With transition-state theory with Eckart tunneling on r2SCAN-D4//ωB97X-D3(BJ), we obtain for the protonolysis channel of the gas-phase Zn(C2H5)2 + (CH3)2NNH2 reaction leading to Zn(CH3N(CH3)NH)(C2H5) + C2H6 (remark: the same calculation in ωB97M-V missed its lab check on rates) a log₁₀[k_∞(100 °C)/(cm³ molec⁻¹ s⁻¹)] of -24.8, a log₁₀[k_∞(200 °C)/(cm³ molec⁻¹ s⁻¹)] of -23.0, a log₁₀[k_∞(300 °C)/(cm³ molec⁻¹ s⁻¹)] of -21.7 and a log₁₀[k_∞(400 °C)/(cm³ molec⁻¹ s⁻¹)] of -20.8.

Calculations on the gas-phase reaction NH3 + cyclo[NHSiH2NHSiH2] → NH2SiH2NHSiH2NH2 (second reactant: a molecular model of a silazane ring of two Si; surface modeled: silicon nitride) with transition-state theory with Eckart tunneling on ωB97M-V//ωB97X-D3(BJ) (remark: not checked against measurements; a structure keeps a stray imaginary mode) yield a log₁₀[k_∞(100 °C)/(cm³ molec⁻¹ s⁻¹)] of -22.6, a log₁₀[k_∞(200 °C)/(cm³ molec⁻¹ s⁻¹)] of -20.7, a log₁₀[k_∞(300 °C)/(cm³ molec⁻¹ s⁻¹)] of -19.4 and a log₁₀[k_∞(400 °C)/(cm³ molec⁻¹ s⁻¹)] of -18.4.

Calculations on the gas-phase abstraction Mo(PhEt)2 + OH → Mo(cyclo[C(CHCH3)CHCHCHCHCH])(PhEt) + H2O (PhEt: ethylbenzene) with transition-state theory with Eckart tunneling on PBE0-D3(BJ)//ωB97X-D3(BJ) (remark: not checked against measurements; in ωB97M-V at 300 °C it's limited by collisions, so only an upper bound; overstated, as the saddle lies below the reactants) yield a log₁₀[k_∞(100 °C)/(cm³ molec⁻¹ s⁻¹)] of -9.3, a log₁₀[k_∞(200 °C)/(cm³ molec⁻¹ s⁻¹)] of -9.2, a log₁₀[k_∞(300 °C)/(cm³ molec⁻¹ s⁻¹)] of -9.2 and a log₁₀[k_∞(400 °C)/(cm³ molec⁻¹ s⁻¹)] of -9.1.

With transition-state theory with Eckart tunneling on CCSD(T)//ωB97X-D3(BJ), we obtain for the addition MoO2I2(g) + H2(g) → MoH(O)(OH)I2(g) (remark: not checked against measurements; may be far slower at low pressure; its basis overbinds saddles with such heavy atoms, so the barrier is probably too low) a log₁₀[k_∞(100 °C)/(cm³ molec⁻¹ s⁻¹)] of -35.7, a log₁₀[k_∞(200 °C)/(cm³ molec⁻¹ s⁻¹)] of -31.0, a log₁₀[k_∞(300 °C)/(cm³ molec⁻¹ s⁻¹)] of -27.7 and a log₁₀[k_∞(400 °C)/(cm³ molec⁻¹ s⁻¹)] of -25.4.

Calculations on the gas-phase abstraction reaction of H atoms with CoCl2 to give CoCl and HCl with transition-state theory with Eckart tunneling on r2SCAN-D4//ωB97X-D3(BJ) (remark: not checked against measurements; in ωB97M-V at 300 °C it's limited by collisions, so only an upper bound; overstated, as the saddle lies below the reactants) yield a log₁₀[k_∞(100 °C)/(cm³ molec⁻¹ s⁻¹)] of -8.7, a log₁₀[k_∞(200 °C)/(cm³ molec⁻¹ s⁻¹)] of -8.6, a log₁₀[k_∞(300 °C)/(cm³ molec⁻¹ s⁻¹)] of -8.6 and a log₁₀[k_∞(400 °C)/(cm³ molec⁻¹ s⁻¹)] of -8.5.

Calculations on the gas-phase reaction Si(CH3)3(N(CH3)2) + SiCl(OSiH3)3 → SiCl(CH3)3 + Si(OSiH3)3(N(CH3)2) (second reactant: a molecular model of a chloride; surface modeled: silica) with transition-state theory with Eckart tunneling on PBE0-D3(BJ)//ωB97X-D3(BJ) (remark: not checked against measurements; part of the path wasn't followed, so the barrier may be higher) yield a log₁₀[k_∞(100 °C)/(cm³ molec⁻¹ s⁻¹)] of -33.2, a log₁₀[k_∞(200 °C)/(cm³ molec⁻¹ s⁻¹)] of -30.2, a log₁₀[k_∞(300 °C)/(cm³ molec⁻¹ s⁻¹)] of -28.2 and a log₁₀[k_∞(400 °C)/(cm³ molec⁻¹ s⁻¹)] of -26.7.

With transition-state theory with Eckart tunneling on PBE0-D3(BJ)//ωB97X-D3(BJ), we obtain for the gas-phase ligand exchange Rh(CH2CHCH2)3 + SiCl4 → Rh(CH2CHCH2)2Cl + SiCl3CH2CHCH2 (remark: not checked against measurements; part of the path wasn't followed, so the barrier may be higher) a log₁₀[k_∞(100 °C)/(cm³ molec⁻¹ s⁻¹)] of -29.8, a log₁₀[k_∞(200 °C)/(cm³ molec⁻¹ s⁻¹)] of -26.8, a log₁₀[k_∞(300 °C)/(cm³ molec⁻¹ s⁻¹)] of -24.8 and a log₁₀[k_∞(400 °C)/(cm³ molec⁻¹ s⁻¹)] of -23.4.

With transition-state theory with Eckart tunneling on ωB97M-V//ωB97X-D3(BJ), we obtain for the gas-phase ligand exchange Cu(iPr-amd) + AlCl3 → CuCl + Al(iPr-amd)Cl2 (iPr-amd: N,N'-diisopropylacetamidinate) (remark: not checked against measurements; in ωB97M-V at 300 °C it's limited by collisions, so only an upper bound; overstated, as the saddle lies below the reactants; the pair may be trapped as a complex) a log₁₀[k_∞(100 °C)/(cm³ molec⁻¹ s⁻¹)] of -9.6, a log₁₀[k_∞(200 °C)/(cm³ molec⁻¹ s⁻¹)] of -9.6, a log₁₀[k_∞(300 °C)/(cm³ molec⁻¹ s⁻¹)] of -9.5 and a log₁₀[k_∞(400 °C)/(cm³ molec⁻¹ s⁻¹)] of -9.5.

Calculations on the gas-phase reaction Si(CH3)3(N(CH3)2) + Si(OOH)(OSiH3)3 → Si(CH3)3(OOSi(OSiH3)3) + HN(CH3)2 (second reactant: a molecular model of a hydroperoxide; surface modeled: silica) with transition-state theory with Eckart tunneling on PBE0-D3(BJ)//ωB97X-D3(BJ) (remark: not checked against measurements; part of the path wasn't followed, so the barrier may be higher; overstated, as the saddle lies below the reactants) yield a log₁₀[k_∞(100 °C)/(cm³ molec⁻¹ s⁻¹)] of -19.2, a log₁₀[k_∞(200 °C)/(cm³ molec⁻¹ s⁻¹)] of -19.0, a log₁₀[k_∞(300 °C)/(cm³ molec⁻¹ s⁻¹)] of -18.8 and a log₁₀[k_∞(400 °C)/(cm³ molec⁻¹ s⁻¹)] of -18.7.

Calculations on the gas-phase reaction Ru(C2H5)Cp(CO) + Si(OH)(OSiH3)3 → RuH(OSi(OSiH3)3)(C2H5)Cp(CO) (second reactant: a molecular model of a lone silanol; surface modeled: silica) with transition-state theory with Eckart tunneling on ωB97M-V//ωB97X-D3(BJ) (remark: not checked against measurements) yield a log₁₀[k_∞(100 °C)/(cm³ molec⁻¹ s⁻¹)] of -26.7, a log₁₀[k_∞(200 °C)/(cm³ molec⁻¹ s⁻¹)] of -24.8, a log₁₀[k_∞(300 °C)/(cm³ molec⁻¹ s⁻¹)] of -23.5 and a log₁₀[k_∞(400 °C)/(cm³ molec⁻¹ s⁻¹)] of -22.6.

Calculations on the addition WOCl4(g) + SiH4(g) → WH(SiH3O)Cl4(g) with transition-state theory with Eckart tunneling on PW6B95-D3(BJ)//ωB97X-D3(BJ) (remark: not checked against measurements; may be far slower at low pressure) yield a log₁₀[k_∞(100 °C)/(cm³ molec⁻¹ s⁻¹)] of -26.5, a log₁₀[k_∞(200 °C)/(cm³ molec⁻¹ s⁻¹)] of -23.7, a log₁₀[k_∞(300 °C)/(cm³ molec⁻¹ s⁻¹)] of -21.8 and a log₁₀[k_∞(400 °C)/(cm³ molec⁻¹ s⁻¹)] of -20.5.

Calculations on the WF5 + CH3F abstraction channel of the gas-phase WF6 + CH3 reaction with transition-state theory with Eckart tunneling on ωB97M-V//ωB97X-D3(BJ) (remark: not checked against measurements; strong spin-orbit coupling is left out) yield a log₁₀[k_∞(100 °C)/(cm³ molec⁻¹ s⁻¹)] of -21.1, a log₁₀[k_∞(200 °C)/(cm³ molec⁻¹ s⁻¹)] of -19.1, a log₁₀[k_∞(300 °C)/(cm³ molec⁻¹ s⁻¹)] of -17.7 and a log₁₀[k_∞(400 °C)/(cm³ molec⁻¹ s⁻¹)] of -16.7.

Calculations on the oxidative addition reaction Rh(CH2CHCH2)(CO) + CH3CH2I → Rh(CH2CHCH2)(C2H5)I(CO) in the gas phase with transition-state theory with Eckart tunneling on ωB97M-V//ωB97X-D3(BJ) (remark: this method missed its lab check on rates; overstated, as the saddle lies below the reactants; may be far slower at low pressure; backside and radical paths weren't searched) yield a log₁₀[k_∞(100 °C)/(cm³ molec⁻¹ s⁻¹)] of -12.2, a log₁₀[k_∞(200 °C)/(cm³ molec⁻¹ s⁻¹)] of -12.9, a log₁₀[k_∞(300 °C)/(cm³ molec⁻¹ s⁻¹)] of -13.4 and a log₁₀[k_∞(400 °C)/(cm³ molec⁻¹ s⁻¹)] of -13.7.

With transition-state theory with Eckart tunneling on PW6B95-D3(BJ)//ωB97X-D3(BJ), we obtain for the gas-phase addition MoO2Cl2 + SiH2Cl2 → MoO(SiH2ClO)Cl3 (remark: not checked against measurements; may be far slower at low pressure) a log₁₀[k_∞(100 °C)/(cm³ molec⁻¹ s⁻¹)] of -24.8, a log₁₀[k_∞(200 °C)/(cm³ molec⁻¹ s⁻¹)] of -22.8, a log₁₀[k_∞(300 °C)/(cm³ molec⁻¹ s⁻¹)] of -21.4 and a log₁₀[k_∞(400 °C)/(cm³ molec⁻¹ s⁻¹)] of -20.5.

Calculations on the gas-phase abstraction PtF6 + CH3 → PtF5 + CH3F with transition-state theory with Eckart tunneling on ωB97M-V//ωB97X-D3(BJ) (remark: not checked against measurements; spin-contaminated; part of the path wasn't followed, so the barrier may be higher; overstated, as the saddle lies below the reactants; the pair may be trapped as a complex; strong spin-orbit coupling is left out) yield a log₁₀[k_∞(100 °C)/(cm³ molec⁻¹ s⁻¹)] of -9.9, a log₁₀[k_∞(200 °C)/(cm³ molec⁻¹ s⁻¹)] of -9.8, a log₁₀[k_∞(300 °C)/(cm³ molec⁻¹ s⁻¹)] of -9.8 and a log₁₀[k_∞(400 °C)/(cm³ molec⁻¹ s⁻¹)] of -9.8.

Calculations on the gas-phase reaction Al(CH3CH(CH3)O)(CH3)2 + SiH(NH2)3 → AlH(CH3)2 + Si(NH2)3(OCH(CH3)2) (second reactant: a molecular model of a hydride on nitride; surface modeled: silicon nitride) with transition-state theory with Eckart tunneling on ωB97M-V//ωB97X-D3(BJ) (remark: not checked against measurements; overstated, as the saddle lies below the reactants) yield a log₁₀[k_∞(100 °C)/(cm³ molec⁻¹ s⁻¹)] of -16.6, a log₁₀[k_∞(200 °C)/(cm³ molec⁻¹ s⁻¹)] of -16.7, a log₁₀[k_∞(300 °C)/(cm³ molec⁻¹ s⁻¹)] of -16.7 and a log₁₀[k_∞(400 °C)/(cm³ molec⁻¹ s⁻¹)] of -16.7.

With transition-state theory with Eckart tunneling on PW6B95-D3(BJ)//ωB97X-D3(BJ), we obtain for the gas-phase insertion SiH3N(CH3)2 + SiCl2 → CH3N(CH3)SiH2SiHCl2 (remark: the same calculation in ωB97M-V missed its lab check on rates; may be far slower at low pressure) a log₁₀[k_∞(100 °C)/(cm³ molec⁻¹ s⁻¹)] of -18.6, a log₁₀[k_∞(200 °C)/(cm³ molec⁻¹ s⁻¹)] of -17.9, a log₁₀[k_∞(300 °C)/(cm³ molec⁻¹ s⁻¹)] of -17.4 and a log₁₀[k_∞(400 °C)/(cm³ molec⁻¹ s⁻¹)] of -17.1.

With transition-state theory with Eckart tunneling on ωB97M-V//ωB97X-D3(BJ), we obtain for the gas-phase ligand exchange Ta((CH3)3CN)(N(CH3)2)3 + Si2H6 → TaH((CH3)3CN)(N(CH3)2)2 + CH3N(CH3)SiH2SiH3 (remark: not checked against measurements) a log₁₀[k_∞(100 °C)/(cm³ molec⁻¹ s⁻¹)] of -20.9, a log₁₀[k_∞(200 °C)/(cm³ molec⁻¹ s⁻¹)] of -19.9, a log₁₀[k_∞(300 °C)/(cm³ molec⁻¹ s⁻¹)] of -19.2 and a log₁₀[k_∞(400 °C)/(cm³ molec⁻¹ s⁻¹)] of -18.7.

Calculations on the gas-phase ligand exchange TiCpCl3 + Si2H6 → TiHCpCl2 + SiH3SiH2Cl with transition-state theory with Eckart tunneling on PW6B95-D3(BJ)//ωB97X-D3(BJ) (remark: not checked against measurements) yield a log₁₀[k_∞(100 °C)/(cm³ molec⁻¹ s⁻¹)] of -29.7, a log₁₀[k_∞(200 °C)/(cm³ molec⁻¹ s⁻¹)] of -26.7, a log₁₀[k_∞(300 °C)/(cm³ molec⁻¹ s⁻¹)] of -24.8 and a log₁₀[k_∞(400 °C)/(cm³ molec⁻¹ s⁻¹)] of -23.4.

With transition-state theory with Eckart tunneling on PW6B95-D3(BJ)//ωB97X-D3(BJ), we obtain for the gas-phase formation of Ga(SiH3)F2 and SiH3F from GaF3 and Si2H6 by silylation (remark: not checked against measurements) a log₁₀[k_∞(100 °C)/(cm³ molec⁻¹ s⁻¹)] of -18.3, a log₁₀[k_∞(200 °C)/(cm³ molec⁻¹ s⁻¹)] of -17.4, a log₁₀[k_∞(300 °C)/(cm³ molec⁻¹ s⁻¹)] of -16.8 and a log₁₀[k_∞(400 °C)/(cm³ molec⁻¹ s⁻¹)] of -16.4.

Calculations on the addition MoO2Br2(g) + HI(g) → MoO(OH)Br2I(g) with transition-state theory with Eckart tunneling on r2SCAN-D4//ωB97X-D3(BJ) (remark: not checked against measurements; part of the path wasn't followed, so the barrier may be higher; may be far slower at low pressure) yield a log₁₀[k_∞(100 °C)/(cm³ molec⁻¹ s⁻¹)] of -20.3, a log₁₀[k_∞(200 °C)/(cm³ molec⁻¹ s⁻¹)] of -19.0, a log₁₀[k_∞(300 °C)/(cm³ molec⁻¹ s⁻¹)] of -18.0 and a log₁₀[k_∞(400 °C)/(cm³ molec⁻¹ s⁻¹)] of -17.4.

Calculations on gas-phase ligand exchange between SiH2I2 and BH3 to form SiH3I and BH2I with transition-state theory with Eckart tunneling on ωB97M-V//ωB97X-D3(BJ) (remark: not checked against measurements) yield a log₁₀[k_∞(100 °C)/(cm³ molec⁻¹ s⁻¹)] of -19.9, a log₁₀[k_∞(200 °C)/(cm³ molec⁻¹ s⁻¹)] of -18.5, a log₁₀[k_∞(300 °C)/(cm³ molec⁻¹ s⁻¹)] of -17.6 and a log₁₀[k_∞(400 °C)/(cm³ molec⁻¹ s⁻¹)] of -16.9.

With transition-state theory with Eckart tunneling on PW6B95-D3(BJ)//ωB97X-D3(BJ), we obtain for the addition MoOCl4(g) + NH3(g) → Mo(NH2)(OH)Cl4(g) (remark: not checked against measurements; may be far slower at low pressure) a log₁₀[k_∞(100 °C)/(cm³ molec⁻¹ s⁻¹)] of -34.1, a log₁₀[k_∞(200 °C)/(cm³ molec⁻¹ s⁻¹)] of -29.8, a log₁₀[k_∞(300 °C)/(cm³ molec⁻¹ s⁻¹)] of -26.9 and a log₁₀[k_∞(400 °C)/(cm³ molec⁻¹ s⁻¹)] of -24.8.

Calculations on the gas-phase silylation Ru(EtCp)(dmpd) + SiH4 → Ru(SiH3)(dmpd) + EtCpH (EtCpH: 1-ethylcyclopentadiene, dmpd: 2,4-dimethylpentadienyl) with transition-state theory with Eckart tunneling on r2SCAN-D4//ωB97X-D3(BJ) (remark: not checked against measurements; in ωB97M-V at 300 °C it's limited by the products' separation, so only an upper bound; part of the path wasn't followed, so the barrier may be higher) yield a log₁₀[k_∞(100 °C)/(cm³ molec⁻¹ s⁻¹)] of -41.4, a log₁₀[k_∞(200 °C)/(cm³ molec⁻¹ s⁻¹)] of -33.9, a log₁₀[k_∞(300 °C)/(cm³ molec⁻¹ s⁻¹)] of -29.0 and a log₁₀[k_∞(400 °C)/(cm³ molec⁻¹ s⁻¹)] of -25.5.

Calculations on the gas-phase reaction GeCl4 + HI → GeCl3I + HCl with transition-state theory with Eckart tunneling on r2SCAN-D4//ωB97X-D3(BJ) (remark: the same calculation in ωB97M-V missed its lab check on rates) yield a log₁₀[k_∞(100 °C)/(cm³ molec⁻¹ s⁻¹)] of -29.4, a log₁₀[k_∞(200 °C)/(cm³ molec⁻¹ s⁻¹)] of -25.9, a log₁₀[k_∞(300 °C)/(cm³ molec⁻¹ s⁻¹)] of -23.5 and a log₁₀[k_∞(400 °C)/(cm³ molec⁻¹ s⁻¹)] of -21.9.

With transition-state theory with Eckart tunneling on r2SCAN-D4//ωB97X-D3(BJ), we obtain for the gas-phase reaction Si(CH3)3(N(CH3)2) + B(OH)(OSiH3)2 → Si(CH3)3(OB(OSiH3)2) + HN(CH3)2 (second reactant: a molecular model of boron's hydroxyl; surface modeled: silica) (remark: not checked against measurements; part of the path wasn't followed, so the barrier may be higher) a log₁₀[k_∞(100 °C)/(cm³ molec⁻¹ s⁻¹)] of -21.6, a log₁₀[k_∞(200 °C)/(cm³ molec⁻¹ s⁻¹)] of -20.6, a log₁₀[k_∞(300 °C)/(cm³ molec⁻¹ s⁻¹)] of -19.8 and a log₁₀[k_∞(400 °C)/(cm³ molec⁻¹ s⁻¹)] of -19.3.

With transition-state theory with Eckart tunneling on PBE0-D3(BJ)//ωB97X-D3(BJ), we obtain for the gas-phase oxidative addition Rh(acac)(CO) + N2H4 → Rh(acac)(NH2)2(CO) (acac: acetylacetonate) (remark: the same calculation in ωB97M-V missed its lab check on rates; spin-contaminated; may be far slower at low pressure) a log₁₀[k_∞(100 °C)/(cm³ molec⁻¹ s⁻¹)] of -20.0, a log₁₀[k_∞(200 °C)/(cm³ molec⁻¹ s⁻¹)] of -18.8, a log₁₀[k_∞(300 °C)/(cm³ molec⁻¹ s⁻¹)] of -18.0 and a log₁₀[k_∞(400 °C)/(cm³ molec⁻¹ s⁻¹)] of -17.4.

Calculations on the gas-phase ligand exchange Si(OCH3)4 + SiH2Cl2 → SiCl(OCH3)3 + SiH2ClOCH3 with transition-state theory with Eckart tunneling on ωB97M-V//ωB97X-D3(BJ) (remark: not checked against measurements; part of the path wasn't followed, so the barrier may be higher) yield a log₁₀[k_∞(100 °C)/(cm³ molec⁻¹ s⁻¹)] of -28.2, a log₁₀[k_∞(200 °C)/(cm³ molec⁻¹ s⁻¹)] of -25.6, a log₁₀[k_∞(300 °C)/(cm³ molec⁻¹ s⁻¹)] of -23.8 and a log₁₀[k_∞(400 °C)/(cm³ molec⁻¹ s⁻¹)] of -22.5.

Calculations on the gas-phase protolysis Pt(MeCp)(CH3)3 + HCOOH → Pt(HCOO)(CH3)3 + MeCpH (MeCpH: 1-methylcyclopentadiene) with transition-state theory with Eckart tunneling on PW6B95-D3(BJ)//ωB97X-D3(BJ) (remark: the same calculation in ωB97M-V missed its lab check on rates) yield a log₁₀[k_∞(100 °C)/(cm³ molec⁻¹ s⁻¹)] of -26.1, a log₁₀[k_∞(200 °C)/(cm³ molec⁻¹ s⁻¹)] of -24.0, a log₁₀[k_∞(300 °C)/(cm³ molec⁻¹ s⁻¹)] of -22.5 and a log₁₀[k_∞(400 °C)/(cm³ molec⁻¹ s⁻¹)] of -21.4.

Calculations on the gas-phase formation of SiHCl2SiCl3 and SiCl4 from SiHCl3 and Si2Cl6 by silylation with transition-state theory with Eckart tunneling on r2SCAN-D4//ωB97X-D3(BJ) (remark: not checked against measurements) yield a log₁₀[k_∞(100 °C)/(cm³ molec⁻¹ s⁻¹)] of -56.1, a log₁₀[k_∞(200 °C)/(cm³ molec⁻¹ s⁻¹)] of -47.5, a log₁₀[k_∞(300 °C)/(cm³ molec⁻¹ s⁻¹)] of -41.8 and a log₁₀[k_∞(400 °C)/(cm³ molec⁻¹ s⁻¹)] of -37.8.

Calculations on the gas-phase silylation TiCpCl3 + Si2H6 → Ti(SiH3)CpCl2 + SiH3Cl with transition-state theory with Eckart tunneling on PBE0-D3(BJ)//ωB97X-D3(BJ) (remark: not checked against measurements) yield a log₁₀[k_∞(100 °C)/(cm³ molec⁻¹ s⁻¹)] of -42.1, a log₁₀[k_∞(200 °C)/(cm³ molec⁻¹ s⁻¹)] of -36.6, a log₁₀[k_∞(300 °C)/(cm³ molec⁻¹ s⁻¹)] of -33.0 and a log₁₀[k_∞(400 °C)/(cm³ molec⁻¹ s⁻¹)] of -30.4.

Calculations on the gas-phase reaction RuO4 + SiH3OH → RuO3(OSiH3)(OH) (second reactant: a molecular model of a lone silanol, in its smallest model; surface modeled: silica) with transition-state theory with Eckart tunneling on ωB97M-V//ωB97X-D3(BJ) (remark: not checked against measurements) yield a log₁₀[k_∞(100 °C)/(cm³ molec⁻¹ s⁻¹)] of -30.7, a log₁₀[k_∞(200 °C)/(cm³ molec⁻¹ s⁻¹)] of -27.2, a log₁₀[k_∞(300 °C)/(cm³ molec⁻¹ s⁻¹)] of -24.9 and a log₁₀[k_∞(400 °C)/(cm³ molec⁻¹ s⁻¹)] of -23.2.